Compound & Case & Functional & Remark & Thermochemical threshold energy at 0 K [eV] \\
\hline
electron-impact cracking of BiCl$_{3}$ gas to BiCl$_{2}$⁺ + Cl + 2e⁻ & - & PBE0-D3(BJ)//ωB97X-D3(BJ) & not checked against measurements & 11.44 \\
gas-phase dissociative electron attachment e⁻ + MeCH=NH → HCNH + CH3⁻ & parent molecule: ethanimine & ωB97M-V//ωB97X-D3(BJ) & not checked against measurements & 3.79 \\
dissociative electron attachment to gas-phase LaCl$_{2}$I yielding LaCl$_{2}$⁻ + I & - & CCSD(T)//ωB97X-D3(BJ) & not checked against measurements; includes a large, rough spin-orbit shift & 2.36 \\
gas-phase DEA reaction GeF$_{2}$Cl + e⁻ → GeF$_{2}$ + Cl⁻ & - & r2SCAN-D4//ωB97X-D3(BJ) & not checked against measurements & -1.71 \\
gas-phase dissociative ionization e⁻ + Ru(EtCp)(CO)2 → Ru(EtCp)(CO) + CO⁺ + 2 e⁻ & - & ωB97M-V//ωB97X-D3(BJ) & not checked against measurements & 16.33 \\
Ni⁺ production in the gas phase through e⁻ + NiH → Ni⁺ + H + 2e⁻ & - & PBE0-D3(BJ)//ωB97X-D3(BJ) & not checked against measurements; the double hybrid and the other functionals disagree & 10.51 \\
gas-phase DEA reaction TaHF + e⁻ → TaF + H⁻ & - & PBE0-D3(BJ)//ωB97X-D3(BJ) & not checked against measurements; a ground state's spin is unsure & 2.33 \\
the gas-phase dissociative electron attachment e⁻ + Mo(C4H6)(CO)2 → Mo(CO)2⁻ + 1,3-C4H6 & ligand: butadiene & PBE0-D3(BJ)//ωB97X-D3(BJ) & not checked against measurements & 1.76 \\
gas-phase dissociative electron attachment e⁻ + C6H5F → C6H4F⁻ (SMILES Fc1[c]cccc1) + H & parent molecule: fluorobenzene & r2SCAN-D4//ωB97X-D3(BJ) & not checked against measurements & 3.16 \\
gas-phase dissociative ionization e⁻ + Ge(SiMe3)Cl3 → Ge(SiMe3)Cl2⁺ + Cl + 2 e⁻ & - & r2SCAN-D4//ωB97X-D3(BJ) & not checked against measurements & 10.85 \\
the gas-phase dissociative electron attachment e⁻ + ReO3Me → ReO3⁻ + CH3 & - & PBE0-D3(BJ)//ωB97X-D3(BJ) & not checked against measurements & 0.09 \\
dissociative electron attachment to gas-phase TiO producing Ti⁻ and O & - & r2SCAN-D4//ωB97X-D3(BJ) & not checked against measurements & 6.83 \\